{"formula": "reduced-density amorphous InGaZnO4 (ρ = 5.53 g cm⁻³)", "case": "O atom (of a hydroxyl; neighbours Ga at 1.86 Å (which has 4 O), Ga at 1.90 Å (4 O); H at 1.033 Å; 1.03 Å from the defect) at interstitial H (charge +1; as a hydroxyl; nearest metals Ga at 2.3 Å, Ga at 2.3 Å, Zn at 2.5 Å, In at 2.9 Å and In at 3.0 Å)", "xc": "LAK ΔSCF on r2SCAN geometries", "remark": "a learned potential made the glass; includes a lasting rearrangement of the glass; without the cell's charged background, about 0.2 eV higher per unit of positive charge", "O 1s core-level binding energy shift relative to the O average in the defect-free film [eV]": 1.46}
{"formula": "La-incorporated HfO2/SiO2 on Si(001)", "case": "O atom (bonded to 2 Si at 1.59 to 1.60 Å with an angle of 147°; 3.1 Å into the amorphous SiO2 from the Si/SiO2 interface at the channel's lower face) in a stack", "xc": "PBEsol ΔSCF on HSE06 geometries", "remark": "atoms' shifts narrowly missed their lab check; one small model of the interface", "O 1s XPS chemical shift referenced to the mean line in the interior of the amorphous SiO2 above the channel [eV]": -0.15, "initial-state term of the O 1s XPS chemical shift, measured from the mean peak position within the amorphous SiO2 layer on the upper channel surface [eV]": -0.30, "final-state term of ΔBE(O 1s) vs. avg. BE inside a-SiO2 on the channel's top side [eV]": 0.15}
{"formula": "non-crystalline In–Ga–Zn oxide with [In]:[Ga]:[Zn] = 4:2:3", "case": "O atom (neighbours Ga at 1.93 Å (which has 5 O), Zn at 2.02 Å (5 O), In at 2.24 Å (6 O), In at 2.26 Å (6 O)), quenched, defect-free, sample ID 2", "xc": "LAK ΔSCF on r2SCAN geometries", "remark": "not checked against measurements; a learned potential made the glass", "O 1s core-level binding energy shift relative to the O average in the defect-free film [eV]": -0.35}
{"formula": "m-HfO2(001) on a-SiO2", "case": "O atom (bonded to 1 H at 0.98 Å and 3 Hf at 2.13 to 2.55 Å; bonded to the added H; 3.1 Å into the monoclinic HfO2 from the interface) at an O vacancy with added 2 H (charge +4; 1.6 Å into the monoclinic HfO2 from the interface) in a stack", "xc": "PBEsol ΔSCF on HSE06 geometries", "remark": "atoms' shifts narrowly missed their lab check; one small model of the interface; the passivant doesn't stay bonded at the defect", "O 1s binding energy shift with respect to the average peak position within the monoclinic HfO2 without the defect [eV]": 3.20, "initial-state component of the O 1s CLS vs. the mean line in the interior of pristine m-HfO2 [eV]": 2.61, "screening part of the O 1s XPS chemical shift, measured from the mean line position within the monoclinic HfO2 with the defect absent [eV]": 0.59}
{"formula": "alpha-quartz silicon(IV) oxide", "sg": "P3221, trigonal", "case": "missing silicon atom neighboring fluorine incorporated on the oxygen sublattice, charge -3, atom: O with 1 Si at 1.54 Å, 1.8 Å from the defect", "xc": "r2SCAN ΔSCF", "remark": "such values missed their lab check; an unsure alignment", "ΔEB(O 1s) relative to the perfect crystal [eV]": -6.26, "O 1s BE shift due to initial-state effects, relative to the perfect lattice [eV]": -5.68}
{"formula": "a-SiO2 on a-InGaZnO4", "case": "O atom (bonded to 1 H at 0.97 Å, 1 Si at 1.65 Å and 1 In at 2.30 Å; bonded to the added H; 1.0 Å into the amorphous SiO2 from the interface) at interstitial H (charge +1; 1.8 Å into the amorphous SiO2 from the interface) in a stack", "xc": "PBEsol ΔSCF on HSE06 geometries", "remark": "atoms' shifts narrowly missed their lab check; one small model of the interface; includes a wider rearrangement of the stack; includes this model's interface dipole", "O 1s chemical shift from the average binding energy in the bulk-like region of the amorphous InGaZnO4 in the absence of the defect [eV]": 2.16, "initial-state component of the O 1s binding-energy shift, referenced to the average peak position inside the pristine a-InGaZnO4 [eV]": 0.64, "final-state relaxation component of the oxygen 1s photoemission shift from the average line inside the amorphous InGaZnO4 before the defect is introduced [eV]": 1.52}
{"formula": "hydroxyl-covered (0001) face of alpha-Al2O3 bearing 15.3 bridged OH groups per square nanometre", "case": "O atom (in C8H10O2Ru; bonded to C; one of 2 alike) of the adsorbed product of the step Ru(dmbd)(CO)3 → Ru(dmbd)(CO)2* + CO (dmbd = 2,3-dimethylbutadiene), adsorption density 0.73 nm⁻²", "xc": "HSE06 ΔSCF on r2SCAN+rVV10 geometries", "remark": "not checked against measurements; the product may have lower forms", "core-level O 1s binding-energy shift (relative to O bonded to C in gaseous Ru(dmbd)(CO)3) [eV]": -1.45}
{"formula": "amorphous InGaO_x (In/Ga = 1/5)", "case": "O atom (neighbours Ga at 1.85 Å (which has 4 O), Ga at 1.94 Å (6 O), Ga at 1.96 Å (5 O); 3.19 Å from the defect) at an O vacancy holding one H (charge +1; as H on metal; the missing O was bonded to 1 In and 3 Ga; nearest metals Ga at 2.0 Å, In at 2.3 Å, Ga at 2.4 Å, Ga at 2.9 Å and In at 3.6 Å)", "xc": "LAK ΔSCF on r2SCAN geometries", "remark": "not checked against measurements; a learned potential made the glass; without the cell's charged background, about 0.2 eV higher per unit of positive charge", "O 1s core-level binding energy shift relative to the O average in the defect-free film [eV]": 0.26}
{"formula": "amorphous In-Ga-Zn oxide (In:Ga:Zn = 2:1:1)", "case": "O atom (of a hydroxyl; neighbours Ga at 1.89 Å (which has 4 O), In at 2.22 Å (6 O); H at 0.966 Å; 0.97 Å from the defect) at interstitial H (charge +1; as a hydroxyl; nearest metals Ga at 2.5 Å, In at 2.7 Å, In at 3.0 Å, In at 3.3 Å and Zn at 3.5 Å)", "xc": "r2SCAN ΔSCF", "remark": "a learned potential made the glass; without the cell's charged background, about 0.2 eV higher per unit of positive charge", "O 1s core-level binding energy shift relative to the O average in the defect-free film [eV]": 2.35}
{"formula": "fully oxygen-covered TiN(111), with the O adatoms extending the N sublattice and a third of them carrying H", "case": "O atom (bonded to 3 Ti of the surface) of adsorbed atomic O, adsorption density 1.08 nm⁻²", "xc": "r2SCAN ΔSCF on r2SCAN+rVV10 geometries", "remark": "not checked against measurements; an idealized termination; a bond of the surface opens", "ΔBE(O 1s) vs. O bonded to 2 H in gas-phase H2O, after adding the work function Φ of the adsorbate-free surface [eV]": -5.70, "initial-state O 1s CLS vs O bonded to 2 H in H2O(g), after adding Φ of the adsorbate-free surface [eV]": -0.33, "O 1s binding-energy shift due to final-state effects, relative to oxygen bonded to 2 hydrogen atoms in gaseous H2O, after adding the work function of the surface without adsorbates [eV]": -5.37}
{"formula": "non-crystalline In–Ga–Zn oxide with [In]:[Ga]:[Zn] = 1:3:2", "case": "O atom (of a hydroxyl; neighbours Zn at 1.98 Å (which has 4 O), Ga at 2.08 Å (5 O), In at 2.21 Å (5 O); H at 1.016 Å; 1.02 Å from the defect) at interstitial H (charge -1; as a hydroxyl; nearest metals Zn at 2.2 Å, Ga at 2.5 Å, Ga at 2.7 Å, In at 2.8 Å and Ga at 3.0 Å)", "xc": "HSE06 ΔSCF on r2SCAN geometries", "remark": "a learned potential made the glass; it may ionize in a larger cell; metals trap two of the electrons, and in HSE06 such forms are almost never as stable as charge +1; includes a lasting rearrangement of the glass; without the cell's charged background, about 0.2 eV higher per unit of positive charge", "O 1s core-level binding energy shift relative to the O average in the defect-free film [eV]": 0.40}
{"formula": "orthorhombic Hf0.5Zr0.5O2 between TiN(111) electrodes with 5.6 more O per nm²", "case": "O atom (bonded to 1 B at 1.49 Å, 3 Hf at 2.17 to 2.27 Å and 1 Zr at 2.65 Å; bonded to the added B; 2.6 Å into the orthorhombic Hf0.5Zr0.5O2 from the electrode's outer plane that the polarization points towards) at interstitial B (1.6 Å into the orthorhombic Hf0.5Zr0.5O2 from the electrode's outer plane that the polarization points towards) in a stack", "xc": "PBEsol ΔSCF on r2SCAN geometries", "remark": "atoms' shifts narrowly missed their lab check; one small model of the interface; the oxide has a head-to-head domain wall; includes a wider rearrangement of the stack; atoms move off their sites; a final state screened by an electron from the metal, up to 1 eV under the poorly screened one", "O 1s CLS vs. the same atom with the defect absent [eV]": 0.59, "contribution of initial-state effects to the oxygen 1s XPS shift compared with the same atom without the defect [eV]": 0.28, "final-state contribution to the O 1s core-level shift relative to the same atom without the defect [eV]": 0.31}